At the HSE06 (relaxed in HSE06) level, O vacancy in a-InGaZnO$_{4}$ (quench rate 270 K/ps) (168-atom sample no. 2) (remark: a learned potential made the glass; not checked against measurements; corrected for the glass's own relaxation) shows a percolation threshold energy for long-range hopping above the most stable site, charge state +2 of 1.62 eV.
At the HSE06 level, oxygen vacancy in amorphous In–Ga–O (In:Ga = 1:5) (180-atom sample no. 8) (remark: a learned potential made the glass; not checked against measurements) shows a percolation threshold energy for long-range hopping above the most stable site, charge state +2 of 1.58 eV.
According to DD-PBE0, H interstitial in amorphous In-Ga-Zn-O (In:Ga:Zn = 3:1:1) (mean over samples) (remark: a learned potential made the glass; the activation energy is too high, to judge by measurements) has a percolation threshold energy for long-range hopping above the most stable site, charge state +1 of 1.37 eV.
According to r²SCAN, oxygen vacancy in amorphous Ga–Zn–O (Ga:Zn = 5:1) (174-atom sample no. 7) (remark: a learned potential made the glass; not checked against measurements) has a percolation threshold energy for long-range hopping above the most stable site, charge state +2 of 1.40 eV.